Simulation summary

## a-InGaZnO₄ obtained at a quenching rate of 270 K ps⁻¹, Ga atom (neighbours O at 1.86, 1.90 and 1.91 Å; H at 1.67 and 2.05 Å; nearest metal Zn at 3.17 Å; 1.67 Å from the defect) at an O vacancy holding two H (charge 0; as two H on metals; the missing O was bonded to 1 In, 1 Ga and 2 Zn; nearest metals Ga at 1.8 Å, Zn at 2.0 Å, In at 2.2 Å, Zn at 2.3 Å and In at 3.6 Å)
HSE06 ΔSCF on r2SCAN geometries results
remark: not checked against measurements; a learned potential made the glass
core-electron binding energy shift ΔCEBE of Ga 2p from the Ga mean in the defect-free film: 0.39 eV